Simulation summary

HSE06 on r2SCAN geometries predicts that a Zn atom (with a share of the trapped electrons; neighbours O at 1.92, 2.06 and 2.10 Å; nearest metal Zn at 2.40 Å; 2.42 Å from the defect) at an O vacancy holding one H (charge -1; as H on metal; the missing O was bonded to 2 Ga and 2 Zn; nearest metals Ga at 1.7 Å, Zn at 2.1 Å, Ga at 2.3 Å, Zn at 2.4 Å and Zn at 2.8 Å) in amorphous Ga-Zn-O with Ga:Zn = 1:1 (remark: such values missed their lab check; a learned potential made the glass; it may ionize in a larger cell; metals trap two of the electrons) has a ⁶⁷Zn C_Q of -22.1 MHz and an EFG asymmetry parameter η of 0.32.
DD-r2SCAN gives the complex formed by an interstitial H atom and a vacancy on the O sublattice in baddeleyite-type HfO2 (on O bonded to 3 Hf at 2.08 Å on average, magnetization 1 μB per cell at charge 0 and 0 μB per cell at charge -1, not the lowest-energy form at charge -1) (remark: one charge is never the lowest (negative U); one vibration describes it poorly; such values missed their lab check) a mean number of phonons emitted (Huang–Rhys factor) on relaxing in charge state 0 from the charge -1 geometry of 37, an effective vibrational quantum ħΩ at charge 0 along the generalized coordinate Q between charge states 0 and -1 of 42 meV, a mean number of phonons emitted (Huang–Rhys factor) on relaxing in charge state -1 from the charge 0 geometry of 22 and an effective vibrational quantum ħΩ at charge -1 along the generalized coordinate Q between charge states 0 and -1 of 38 meV.